Calculated properties

With DFT-r2SCAN, we obtain for cubic ZrRhAs in F$\bar{4}$3m a calculated density of 7.98 g/cm3, an energy relative to competing phases of 9 meV atom⁻¹ and a crystal binding energy relative to isolated atoms of 5.82 eV atom⁻¹.

With r2SCAN+rVV10, we obtain for NaGaTe2 in I-42d, no. 122 a calculated density of 4.39 g/cm3, an energy relative to competing phases of 19 meV atom⁻¹ and a crystal binding energy relative to isolated atoms of 2.98 eV atom⁻¹.

Calculations on trigonal TaNi$_{15}$Si$_{24}$ in P3m1 with DFT-r2SCAN yield a calculated density of 5.45 g/cm3, an energy relative to competing phases of 94 meV atom⁻¹, a crystal binding energy relative to isolated atoms of 5.06 eV atom⁻¹ and an electronic DOS g(E$_{F}$) of 0.27 per eV per atom.

Calculations on orthorhombic Gd$_{2}$Co$_{2}$AlC in Immm with DFT-r2SCAN yield a calculated density of 7.48 g/cm3, an energy relative to competing phases of 13 meV atom⁻¹, a crystal binding energy relative to isolated atoms of 5.12 eV atom⁻¹ and an electronic DOS g(E$_{F}$) of 0.52 per eV per atom.

With r2SCAN+U, we obtain for monoclinic Ba$_{7}$CaNb$_{4}$V$_{4}$O$_{24}$ in Cm a calculated density of 6.21 g/cm3 and an energy relative to competing phases of 14 meV atom⁻¹.

With r2SCAN+rVV10, we obtain for monoclinic Ca$_{2}$Y$_{3}$Te$_{6}$ in C2/m a calculated density of 5.17 g/cm3, an energy relative to competing phases of 4 meV atom⁻¹, a crystal binding energy relative to isolated atoms of 4.72 eV atom⁻¹ and an electronic DOS g(E$_{F}$) of 0.27 per eV per atom.

With DFT-r2SCAN, we obtain for Ta2MoRe in Fm-3m a calculated density of 16.31 g/cm3, an energy relative to competing phases of -16 meV atom⁻¹, a crystal binding energy relative to isolated atoms of 7.66 eV atom⁻¹ and an electronic DOS g(E$_{F}$) of 0.46 per eV per atom.

In the lab, YCrO3 (Pnma) shows a density of 5780 kg/m³. With r2SCAN+U+rVV10, we obtain for orthorhombic YCrO$_{3}$ a calculated density of 5.77 g/cm3 and an energy relative to competing phases of -73 meV atom⁻¹.

When Tl2HgSiSe4 (I-42m) is measured, the density is 7.39 g/cm³ (tetragonal, X-ray density). With DFT-r2SCAN, we obtain for Tl2HgSiSe4 in I-42m a calculated density of 7.14 g/cm3, an energy relative to competing phases of 9 meV atom⁻¹ and a crystal binding energy relative to isolated atoms of 2.91 eV atom⁻¹.

With DFT-r2SCAN, we obtain for tetragonal AuSn$_{3}$Se$_{2}$ in I4/mmm a calculated density of 7.82 g/cm3, a crystal binding energy relative to isolated atoms of 3.34 eV atom⁻¹ and an electronic DOS g(E$_{F}$) of 0.27 per eV per atom.

Calculations on tetragonal MgCdZn$_{2}$Se$_{4}$ in I$\bar{4}$ with r2SCAN+rVV10 yield a calculated density of 4.90 g/cm3, an energy relative to competing phases of 15 meV atom⁻¹ and a crystal binding energy relative to isolated atoms of 3.11 eV atom⁻¹.

With DFT-r2SCAN, we obtain for monoclinic W$_{32}$Mo$_{32}$Ni in Cm (no spin) a calculated density of 14.57 g/cm3, a crystal binding energy relative to isolated atoms of 6.67 eV atom⁻¹ and an electronic DOS g(E$_{F}$) of 0.446 per eV per atom.

Calculations on Ta5B2P in I4/mcm with DFT-r2SCAN yield a calculated density of 14.58 g/cm3, an energy relative to competing phases of -47 meV atom⁻¹, a crystal binding energy relative to isolated atoms of 7.77 eV atom⁻¹ and an electronic DOS g(E$_{F}$) of 0.17 per eV per atom.

Calculations on ZrSeS in P3m1 with r2SCAN+D4 yield a calculated density of 4.54 g/cm3 and an energy relative to competing phases of 0 meV atom⁻¹.

Calculations on rhombohedral BiAs in R3m with DFT-r2SCAN yield a calculated density of 8.23 g/cm3, an energy relative to competing phases of -33 meV atom⁻¹, a crystal binding energy relative to isolated atoms of 2.61 eV atom⁻¹ and an electronic DOS g(E$_{F}$) of 0.03 per eV per atom.

With DFT-PBEsol, we obtain for Sr4Ir6O19 in I23 a calculated density of 7.59 g/cm3, an energy relative to competing phases of -31 meV atom⁻¹ and an electronic DOS g(E$_{F}$) of 0.53 per eV per atom.

With DFT-PBEsol, we obtain for cubic Hf$_{2}$MnIr in Fm$\bar{3}$m a calculated density of 15.58 g/cm3, an energy relative to competing phases of -3 meV atom⁻¹ and an electronic DOS g(E$_{F}$) of 0.19 per eV per atom.

With DFT-r2SCAN, we obtain for rhombohedral CaMg$_{4}$Sn$_{2}$ in R$\bar{3}$m a calculated density of 3.60 g/cm3, an energy relative to competing phases of 97 meV atom⁻¹, a crystal binding energy relative to isolated atoms of 2.50 eV atom⁻¹ and an electronic DOS g(E$_{F}$) of 0.27 per eV per atom.

Calculations on Rb7Na4AgCe4F24 in P1, No. 1 with r2SCAN+U yield a calculated density of 4.11 g/cm3 and an energy relative to competing phases of 69 meV atom⁻¹.

Calculations on Ni5SiS2 in I4/mmm with DFT-r2SCAN yield a calculated density of 5.93 g/cm3, an energy relative to competing phases of -3 meV atom⁻¹, a crystal binding energy relative to isolated atoms of 4.70 eV atom⁻¹ and an electronic DOS g(E$_{F}$) of 0.41 per eV per atom.

With HSEsol, we obtain for tetragonal Cu$_{7}$MgIn$_{8}$Te$_{16}$ in I$\bar{4}$ a calculated density of 5.89 g/cm3 and an energy relative to competing phases of 39 meV atom⁻¹.

Calculations on monoclinic Sr$_{11}$Cd$_{6}$Sb$_{12}$ in C2/m with DFT-r2SCAN yield a calculated density of 5.41 g/cm3, an energy relative to competing phases of -3 meV atom⁻¹ and a crystal binding energy relative to isolated atoms of 2.94 eV atom⁻¹.

Measurements on MoO(PO4) (P4/n) find a density of 4.19 g/cm³ (single crystal, X-ray density, X-ray diffraction). Calculations on monoclinic MoO(PO$_{4}$) in Cc with r2SCAN+U yield a calculated density of 3.96 g/cm3 and an energy relative to competing phases of 6 meV atom⁻¹.

With r2SCAN+rVV10, we obtain for cubic K$_{3}$SbTe$_{3}$ in P2$_{1}$3 a calculated density of 3.77 g/cm3, an energy relative to competing phases of -56 meV atom⁻¹ and a crystal binding energy relative to isolated atoms of 2.79 eV atom⁻¹.